{"compound": "WCu2Zn", "space_group": "P4/mmm", "method": "WC", "density of states within about 0.2 eV of the Fermi energy [states/eV per atom]": 0.372}
{"compound": "ZnAg", "space_group": "Fd-3m", "method": "BLYP", "density of states within about 0.2 eV of the Fermi energy [states/eV per atom]": 0.270}
{"compound": "VPt3", "space_group": "P63/mmc", "system": "no spin", "method": "PBEsol", "density of states within about 0.2 eV of the Fermi energy [states/eV per atom]": 1.220, "energy relative to the ferromagnetically initialized configuration [meV per V atom]": 7.77}
{"compound": "Mn8Ge", "space_group": "I4/mmm", "system": "(001) in-plane biaxial strain of +0.8%", "method": "LDA", "density of states within about 0.2 eV of the Fermi energy [states/eV per atom]": 1.230}
{"compound": "CoAg", "space_group": "R-3m", "system": "8 GPa", "method": "PBEsol", "density of states within about 0.2 eV of the Fermi energy [states/eV per atom]": 1.123, "average Fermi velocity [10⁵ m/s]": 3.218, "spin polarisation in the vicinity of the Fermi level [%]": -74.21, "highest spin moment of any atom [μB]": 1.691, "orbital moment of the most magnetic element [μB]": 0.085}
{"compound": "Ge4SiC5", "space_group": "Cm", "system": "+1.5% uniaxial strain along [010]", "method": "revTPSS", "remark": "doubtful", "density of states within about 0.2 eV of the Fermi energy [states/eV per atom]": 0.096}
{"compound": "ZrVS2Se2", "space_group": "P-6m2", "system": "on the lattice of MoVS2Se2", "method": "LDA", "density of states within about 0.2 eV of the Fermi energy [states/eV per atom]": 0.807, "spin polarisation in the vicinity of the Fermi level [%]": -12.05, "highest spin moment of any atom [μB]": 0.400}
{"compound": "RuIrNi3Al5", "space_group": "Cm", "method": "vdW-DF-C09", "density of states within about 0.2 eV of the Fermi energy [states/eV per atom]": 0.506}
{"compound": "Nb6Cr2Sn", "space_group": "Imm2", "system": "(001) in-plane biaxial strain of +3%", "method": "LDA", "density of states within about 0.2 eV of the Fermi energy [states/eV per atom]": 1.113}
{"compound": "ScIn2S4", "space_group": "R-3m", "method": "rev-vdW-DF2", "density of states within about 0.2 eV of the Fermi energy [states/eV per atom]": 0.496}
{"compound": "Pt5GeP", "space_group": "P4/mmm", "method": "HSE06", "density of states within about 0.2 eV of the Fermi energy [states/eV per atom]": 0.302}
{"compound": "Ti2TaSn", "space_group": "P42/mmc", "system": "+2% biaxial strain in the (001) plane", "method": "HSE06", "density of states within about 0.2 eV of the Fermi energy [states/eV per atom]": 1.154, "E(ε) − E(0) [meV per atom]": 7.009, "average in-plane stress (σxx + σyy)/2 (tensile > 0) [GPa]": 3.658}
{"compound": "alpha-Pt2Si", "system": "uniaxial strain ε = -2% along [110]", "method": "r2SCAN", "density of states within about 0.2 eV of the Fermi energy [states/eV per atom]": 0.227, "average Fermi velocity [10⁵ m/s]": 11.68, "E(ε) − E(0) [meV per atom]": 7.691, "longitudinal stress in uniaxial tension (+) or compression (−) [GPa]": -8.157}
{"compound": "Cr2NbWN4", "space_group": "P3m1", "method": "r2SCAN", "density of states within about 0.2 eV of the Fermi energy [states/eV per atom]": 0.373}
{"compound": "IrSi", "space_group": "P2_1/c", "system": "(001) in-plane biaxial strain of -2.4%", "method": "PBEsol", "density of states within about 0.2 eV of the Fermi energy [states/eV per atom]": 0.118, "E(ε) − E(0) [meV per atom]": 20.44, "average in-plane stress (σxx + σyy)/2 (tensile > 0) [GPa]": -10.06}
{"compound": "Mg6SnAl", "space_group": "P4/mmm", "system": "constrained to the Mg6GaAl lattice", "method": "PBEsol+D3(BJ)", "density of states within about 0.2 eV of the Fermi energy [states/eV per atom]": 0.411}